AM05 predicts that cubic Pb2AlTaO6 in Fm-3m, no. 225 (remark: without LO-TO splitting) has an ω_max(Γ) of 833 cm^-1.